Ta substituting for Ru at the RuAl(110)/Ti-terminated TiN(111) coincidence interface, one solute atom per 1.64 nm², matched at 13:21 surface cells, rotated by 11.3°, TiN strained by 1.7% and -1.2% by RPBE (remark: the same calculation in r2SCAN missed its lab check; an idealized interface, with no sites tried inside the TiN; the conductor would break within itself first) → Δ(2γ_int) per solute atom in the Rice-Wang model, solute on the RuAl fracture surface (negative = embrittling) -1.00 eV